DFT results

CrMnSi2 (space group P2_1) | r2SCAN | r²SCAN fraction of the positive part of CTE(300 K) compensated by modes with γi < 0: 0.00 % | fully quasi-harmonic mean linear thermal expansivity at T = 300 K computed with r2SCAN: 9.1 ×10⁻⁶ K⁻¹
Li2Co(CO3)2 (space group P2_1/c) | r2SCAN+U | cell volume per atom: 9.7 Å^3/atom
Li2CaGeO4 (space group I-42m), temperature: 300, grain: 20 | PBEsol | lattice thermal conductivity along the most conductive direction at 300 K from the Boltzmann transport equation with PBEsol: 7.65 W m-1 K-1 | PBEsol-BTE mean phonon thermal conductivity at 300 K neglecting phonon-isotope scattering: 6.83 W m-1 K-1 | proportion of heat-carrying phonon scattering caused by 4-phonon interactions at 300 K (Peierls-Boltzmann equation, DFT-PBEsol): 14.5 % | Λ50 (PBEsol phonon BTE, 300 K): 20.2 nm | a-axis lattice thermal conductivity at 300 K (BTE, PBEsol): 7.65 W m-1 K-1 | lattice thermal conductivity along the b axis at 300 K from the Boltzmann transport equation with PBEsol: 7.65 W m-1 K-1
Ca2ZnO3 (space group Cmc21), temperature: 300, mass of: Zn, mass: 200.0 | Boltzmann equation in r2SCAN, with Zn's mass set to 200 | κl,avg (300 K, BTE, r2SCAN, mass of one element modified): 8.23 W m-1 K-1 | r2SCAN Boltzmann-transport lattice thermal conductivity κl along the best-conducting direction at 300 K after mass substitution on one element: 12.66 W m-1 K-1 | minimum over directions of the lattice thermal conductivity κl at 300 K from r2SCAN Boltzmann transport with mass substitution on one element: 5.93 W m-1 K-1 | ratio of maximum to minimum directional lattice thermal conductivity at 300 K from the Boltzmann transport equation with r2SCAN and an altered atomic mass for one element: 2.14 | κ_lat (avg., isotopically pure, 300 K, r2SCAN-BTE, mass of one element modified): 8.55 W m-1 K-1 | mean phonon Γ/ω at 300 K (r2SCAN BTE, atomic mass of one species altered): 2.19 %